{"compound": "CdIn2GeN4", "space_group": "I-42m", "method": "r2SCAN, under hydrostatic pressure", "B (hydrostatic compression) [GPa]": 150}